First-principles data

ωB97X-D3(BJ) gives gaseous Al(allyl)3⁺ (doublet, rearranged, cation of: tris(allyl)aluminium) an Al partial atomic charge (Hirshfeld) of 0.52 e and a Hirshfeld ρs(Al) of 0.07. ωB97X-D3(BJ) predicts that gaseous AlF2Br (name: bromodifluoroaluminium) has an Al partial atomic charge (Hirshfeld) of 0.71 e, a net charge on each F atom from Hirshfeld population analysis of -0.29 e and a Br partial atomic charge (Hirshfeld) of -0.14 e. ωB97X-D3(BJ) predicts that gaseous Al(NH3)⁻ (triplet, in loosely held pieces, anion of: amminealuminium) has an Al partial atomic charge (Hirshfeld) of -0.94 e and a Hirshfeld ρs(Al) of 1.91. ωB97X-D3(BJ) predicts that gaseous Al(NCO)2⁻ (singlet, anion of: bis(isocyanato)aluminium) has an Al partial atomic charge (Hirshfeld) of 0.04 e and a Hirshfeld charge on each isocyanato ligand of -0.52 e. ωB97X-D3(BJ) gives gaseous AlCl3(py)⁺ (doublet, cation of: trichloro(pyridine)aluminium) an Al partial atomic charge (Hirshfeld) of 0.49 e, a minimum Hirshfeld atomic charge q(Cl) of -0.14 e, a highest q_Hirshfeld among the Cl atoms of 0.06 e, a Hirshfeld charge on the pyridine ligand of 0.51 e, a Hirshfeld ρs(Al) of 0.01 and a lowest integrated spin density on a single Cl atom (Hirshfeld partitioning) of 0.00. ωB97X-D3(BJ) gives gaseous AlH3(SMe2)⁻ (doublet, in loosely held pieces, anion of: (dimethyl sulfide)trihydridoaluminium) an Al partial atomic charge (Hirshfeld) of 0.15 e and a Hirshfeld ρs(Al) of 0.00. ωB97X-D3(BJ) predicts that gaseous AlMe2(NEt2)⁻ (doublet, anion of: (diethylamido)dimethylaluminium) (remark: the ion is at best metastable) has an Al partial atomic charge (Hirshfeld) of 0.09 e, a Hirshfeld fragment charge per coordinated methyl group of -0.34 e, a stockholder (Hirshfeld) charge of the diethylamido ligand of -0.41 e, a Hirshfeld ρs(Al) of 0.71, a spin population (Hirshfeld) of each Me ligand of 0.1 and a Hirshfeld spin population on the NEt2 ligand of 0.11. ωB97X-D3(BJ) gives gaseous Al(NMe2)2⁺ (singlet, cation of: bis(dimethylamido)aluminium) an Al partial atomic charge (Hirshfeld) of 0.90 e and a charge per NMe2 ligand (Hirshfeld) of 0.05 e. ωB97X-D3(BJ) gives gaseous AlH(OiPr) (name: hydrido(isopropoxo)aluminium) an Al partial atomic charge (Hirshfeld) of 0.38 e, a partial charge (Hirshfeld) of the lone H on central Al of -0.15 e, a Hirshfeld (stockholder) charge of the isopropoxy moiety of -0.23 e, a Hirshfeld ρs(Al) of 0.79, an integrated spin density on the monoatomic H ligand of the central Al (Hirshfeld partitioning) of 0.13 and a Hirshfeld spin population on the isopropoxide ligand of 0.08. ωB97X-D3(BJ) gives gaseous AlH2Ph⁻ (doublet, anion of: dihydrido(phenyl)aluminium) an Al partial atomic charge (Hirshfeld) of -0.05 e, a Hirshfeld net atomic charge of each hydrogen atom bonded only to the central aluminum atom of -0.23 e, a Hirshfeld charge on the phenyl ligand of -0.48 e, a Hirshfeld ρs(Al) of 0.78, a Hirshfeld spin on each terminal H bound directly to the central Al of 0.04 and a Hirshfeld spin population on the phenyl ligand of 0.14. ωB97X-D3(BJ) predicts that gaseous AlH2⁺ (singlet, cation of: aluminium dihydride) has an Al partial atomic charge (Hirshfeld) of 1.08 e and a net charge on each H atom from Hirshfeld population analysis of -0.04 e. ωB97X-D3(BJ) predicts that gaseous AlMe(OMe)⁻ (singlet, anion of: methoxo(methyl)aluminium) has an Al partial atomic charge (Hirshfeld) of -0.15 e, a Hirshfeld charge of the methyl ligand of -0.39 e and a methoxo ligand charge (Hirshfeld) of -0.45 e. ωB97X-D3(BJ) gives gaseous AlCl2(OiPr) (name: dichloro(isopropoxo)aluminium) an Al partial atomic charge (Hirshfeld) of 0.59 e, a net charge on each Cl atom from Hirshfeld population analysis of -0.20 e and a Hirshfeld (stockholder) charge of the isopropoxy moiety of -0.19 e. ωB97X-D3(BJ) gives gaseous AlCl2(NH2)⁺ (doublet, cation of: amidodichloroaluminium) an Al partial atomic charge (Hirshfeld) of 0.71 e, a net charge on each Cl atom from Hirshfeld population analysis of -0.08 e, a Hirshfeld partial charge on the amido ligand of 0.44 e, a Hirshfeld ρs(Al) of 0.05, a Hirshfeld spin density on each chlorine atom of 0.01 and a net spin population on the amido moiety in the Hirshfeld scheme of 0.94. ωB97X-D3(BJ) gives gaseous AlMe(OH)⁺ (singlet, cation of: hydroxo(methyl)aluminium) an Al partial atomic charge (Hirshfeld) of 1.04 e, a Hirshfeld charge of the methyl ligand of 0.07 e and a Hirshfeld charge on the OH ligand of -0.11 e. ωB97X-D3(BJ) predicts that gaseous Al(EtCp)Me2⁺ (doublet, cation of: (ethylcyclopentadienyl)dimethylaluminium) has an Al partial atomic charge (Hirshfeld) of 0.57 e, a Hirshfeld partial charge on the C5H4Et ligand of 0.61 e, a minimum Hirshfeld partial charge on any one CH3 ligand of -0.10 e, a max. Hirshfeld charge on one Me ligand of -0.09 e, a Hirshfeld ρs(Al) of 0.03 and a Hirshfeld spin population on the ethylcyclopentadienyl ligand of 0.85. ωB97X-D3(BJ) predicts that gaseous Al(CF3)⁻ (doublet, anion of: (trifluoromethyl)aluminium) has an Al partial atomic charge (Hirshfeld) of -0.47 e, a CF3 Hirshfeld charge of -0.53 e, a Hirshfeld ρs(Al) of 0.89 and a sum of Hirshfeld atomic spin populations over the trifluoromethyl ligand of 0.11. ωB97X-D3(BJ) gives gaseous AlMe3(SMe2)⁺ (doublet, cation of: (dimethyl sulfide)trimethylaluminium) an Al partial atomic charge (Hirshfeld) of 0.50 e, a minimum Hirshfeld partial charge on any one CH3 ligand of -0.11 e, a max. Hirshfeld charge on one Me ligand of 0.25 e, a Hirshfeld charge on the dimethyl sulfide ligand of 0.48 e, a Hirshfeld ρs(Al) of 0.12 and a minimum Hirshfeld spin population of an individual coordinated methyl group of 0.05. ωB97X-D3(BJ) predicts that gaseous AlH2(OH2)⁺ (singlet, cation of: aquadihydridoaluminium) has an Al partial atomic charge (Hirshfeld) of 0.78 e, a Hirshfeld net atomic charge of each hydrogen atom bonded only to the central aluminum atom of -0.10 e and a Hirshfeld charge on the aqua ligand of 0.41 e. ωB97X-D3(BJ) predicts that gaseous AlCl(PH3)⁻ (doublet, anion of: chloro(phosphine)aluminium) has an Al partial atomic charge (Hirshfeld) of -0.44 e, a Cl partial atomic charge (Hirshfeld) of -0.44 e, a phosphine Hirshfeld charge of -0.12 e, a Hirshfeld ρs(Al) of 0.61, a Hirshfeld ρs(Cl) of 0.05 and a Hirshfeld spin population on the PH₃ ligand of 0.34. ωB97X-D3(BJ) gives gaseous AlH2(NHtBu)⁺ (doublet, cation of: (tert-butylamido)dihydridoaluminium) an Al partial atomic charge (Hirshfeld) of 0.63 e, a Hirshfeld net atomic charge of each hydrogen atom bonded only to the central aluminum atom of -0.11 e, a Hirshfeld charge on the tert-butylamido ligand of 0.60 e, a Hirshfeld ρs(Al) of 0.04, a Hirshfeld spin on each terminal H bound directly to the central Al of 0.02 and a Hirshfeld spin population on the tert-butylamido ligand of 0.92. ωB97X-D3(BJ) gives gaseous AlH(NEt2)⁻ (singlet, anion of: (diethylamido)hydridoaluminium) an Al partial atomic charge (Hirshfeld) of -0.26 e, a partial charge (Hirshfeld) of the lone H on central Al of -0.26 e and a stockholder (Hirshfeld) charge of the diethylamido ligand of -0.48 e. ωB97X-D3(BJ) predicts that gaseous Al(vinyl)2⁻ (singlet, anion of: divinylaluminium) has an Al partial atomic charge (Hirshfeld) of -0.14 e and a Hirshfeld charge on each vinyl ligand of -0.43 e. ωB97X-D3(BJ) gives gaseous AlH(NMe3)⁺ (doublet, cation of: hydrido(trimethylamine)aluminium) an Al partial atomic charge (Hirshfeld) of 0.57 e, a partial charge (Hirshfeld) of the lone H on central Al of -0.11 e, a Hirshfeld charge on the trimethylamine ligand of 0.54 e, a Hirshfeld ρs(Al) of 0.78, an integrated spin density on the monoatomic H ligand of the central Al (Hirshfeld partitioning) of 0.12 and a Hirshfeld spin population on the trimethylamine ligand of 0.1. ωB97X-D3(BJ) gives gaseous Al(SH)⁺ (doublet, cation of: (sulfanyl)aluminium) an Al partial atomic charge (Hirshfeld) of 0.87 e, a Hirshfeld charge of the sulfanyl group of 0.13 e, a Hirshfeld ρs(Al) of 0.74 and a Hirshfeld spin population on the sulfanyl ligand of 0.26. ωB97X-D3(BJ) predicts that gaseous Al(NEtMe)3 (name: tris(ethylmethylamido)aluminium) has an Al partial atomic charge (Hirshfeld) of 0.57 e and a Hirshfeld charge on each ethylmethylamido ligand of -0.19 e. ωB97X-D3(BJ) gives gaseous Al(OiPr)2⁺ (singlet, rearranged, cation of: diisopropoxoaluminium) an Al partial atomic charge (Hirshfeld) of 0.87 e. ωB97X-D3(BJ) gives gaseous AlMePh (name: methyl(phenyl)aluminium) an Al partial atomic charge (Hirshfeld) of 0.37 e, a Hirshfeld charge of the methyl ligand of -0.18 e, a Hirshfeld charge on the phenyl ligand of -0.19 e, a Hirshfeld ρs(Al) of 0.79, a Hirshfeld-partitioned spin population of the methyl fragment of 0.10 and a Hirshfeld spin population on the phenyl ligand of 0.10. ωB97X-D3(BJ) predicts that gaseous AlMe⁺ (doublet, cation of: methylaluminium) has an Al partial atomic charge (Hirshfeld) of 0.90 e, a Hirshfeld charge of the methyl ligand of 0.10 e, a Hirshfeld ρs(Al) of 0.68 and a Hirshfeld-partitioned spin population of the methyl fragment of 0.32. ωB97X-D3(BJ) predicts that gaseous Al(acac)3 (name: tris(acetylacetonato)aluminium) has an Al partial atomic charge (Hirshfeld) of 0.45 e and a Hirshfeld charge on each acetylacetonato ligand of -0.15 e. ωB97X-D3(BJ) predicts that gaseous AlHFCl⁻ (doublet, anion of: chlorofluorohydridoaluminium) has an Al partial atomic charge (Hirshfeld) of 0.02 e, a H partial atomic charge (Hirshfeld) of -0.23 e, a F partial atomic charge (Hirshfeld) of -0.39 e, a Cl partial atomic charge (Hirshfeld) of -0.40 e, a Hirshfeld ρs(Al) of 0.81 and a Hirshfeld ρs(H) of 0.08. ωB97X-D3(BJ) gives gaseous Al(NEt2)3⁺ (doublet, cation of: tris(diethylamido)aluminium) an Al partial atomic charge (Hirshfeld) of 0.57 e, a least positive Hirshfeld charge on one diethylamido ligand of -0.05 e, a most positive Hirshfeld charge on one diethylamido ligand of 0.54 e, a Hirshfeld ρs(Al) of 0.03, a lowest Hirshfeld spin population on one diethylamido ligand of 0.01 and a highest Hirshfeld spin population on one diethylamido ligand of 0.94.